Computed values

[LAK on r²SCAN geometries] amorphous In-Ga-Zn oxide (In:Ga:Zn = 5:1:6), Zn atom (bonded to 4 O; 3.77 Å from the defect) at an O vacancy holding one H (charge +1; as H on metal; the missing O was bonded to 2 In and 2 Zn; nearest metals Zn at 1.9 Å, In at 2.0 Å, In at 2.2 Å, Zn at 2.4 Å and Zn at 3.0 Å) (remark: such values missed their lab check; a learned potential made the glass): nuclear quadrupole coupling constant C_Q of ⁶⁷Zn = 18.6 MHz
[RPBE//rev-vdW-DF2] reaction Rh(acac)(CO)2* → Rh(CH3C(O)CHC(CH2)O)(CO)2* + H* on Rh(111) precovered with 10.2 O per nm², 1.57 nm² cell, acac: acetylacetonate: transition-state energy relative to the gas-phase reactant = 2.25 eV